Simulation summary

We ran r2SCAN on an extra La atom in fluorosilicate glass (SiOF) with 7% F (charge +1, mean over cells' lowest sites) (remark: this method missed its lab check; the glass is a bond-switching model) and found that its distance from La to its nearest atom is 2.06 Å.
We ran r2SCAN on one La interstitial in carbon-doped oxide (SiCOH) with one in four bridges being CH2 (charge +3 e, most stable site in each amorphous cell, cell-averaged) (remark: this method missed its lab check; the glass is a bond-switching model) and found that its distance from La to its nearest atom is 2.45 Å.
We ran r2SCAN on interstitial lanthanum atom at a 90° Shockley partial dislocation in cubic Si (elemental silicon) (Fd-3m, no. 227) (Burgers vector 1/6⟨112⟩, line along ⟨110⟩, glide plane (111), core structure: glide set, with the double-period reconstruction, one defect per 15.4 Å of line) and found that its distance from La to its nearest atom (in the bulk, charge +1) is 2.91 Å and its Löwdin charge of La (in the bulk, charge +1) is 0.60 e.
When La_i in amorphous TiO2 (charge +3 e, most stable site in each amorphous cell, cell-averaged) is calculated with r2SCAN (remark: this method missed its lab check; a learned potential made the glass), the distance from La to its nearest atom is 2.36 Å.
When interstitially incorporated La in H-containing amorphous SiOCN (11% H) (charge +2 e, most stable site in each amorphous cell, cell-averaged) is calculated with r2SCAN (remark: this method missed its lab check; the glass is a bond-switching model; charge or spin leaves the guest in some cells), the distance from La to its nearest atom is 2.43 Å.
When an extra La atom in hydrogenated amorphous carbon (a-C:H) with 36% H (charge 0, mean over cells' lowest sites) is calculated with r2SCAN (remark: this method missed its lab check; the glass is a bond-switching model), the distance from La to its nearest atom is 2.31 Å.
We ran r2SCAN on La_i in amorphous Al2SiO5 (charge +3 e, most stable site in each amorphous cell, cell-averaged) (remark: this method missed its lab check; a learned potential made the glass) and found that its distance from La to its nearest atom is 2.37 Å.